DFT results

Task: estimate the r2SCAN+rVV10 result for initially bare α-Al2O3(1-102), after adsorbing 4.1 HBr per nm² (1.22 nm² cell) (remark: from a provisional projection).
Answer: average Al-O back-bond ICOHP before surface modification (bonds that stay intact, surface Al that receives 1 added Br) -5.00 eV and mean ICOHP per intact Al–O back bond in the modified surface, surface Al carrying 1 added Br -4.20 eV

Task: estimate the PBEsol (partly with r2SCAN force constants) + T-matrix and Boltzmann transport result for a Cu_i center in baddeleyite-type hafnium(IV) oxide (+1 charge state, 1 × 10²⁰ defects per cm³, excluding scattering by free carriers, isotropic average) (remark: the same calculation in r2SCAN missed its lab check on dopants that give free carriers; the defect's scattering is probably a little low; the host's anharmonic force constants fit less well than usual).
Answer: κ_L at 200 K 17.5 W/(m K), κ_L at 400 K 8.59 W/(m K) and κ_L at 600 K 5.91 W/(m K)